Simulation summary

1. ordered Mg0.5Zn0.5O in R-3m, (0001) plane strained biaxially by +2.25%: LDA (VWN) hole mass (harmonic mean over directions) 1.197 m_e
2. Ca2ScNbO6 in Pmm2: PBE (remark: doubtful) hole mass (harmonic mean over directions) 1.639 m_e
3. Al2SeS in P63mc: PBE+D3(BJ) hole mass (harmonic mean over directions) 0.516 m_e, shear modulus (Hill average) 19.53 GPa, Young's modulus (Hill average) 48.86 GPa, elastic constant C11 101.9 GPa, elastic constant C12 27.06 GPa
4. Ga3P2As in Cm, Cm-type ordering: PET-OMat-S (machine-learned potential) formation energy -0.38 eV/atom